Calculated properties

## RuAgCu₂ in Pmm2, orthorhombic
DFT-LDA results
formation energy from the elements: 0.36 eV/atom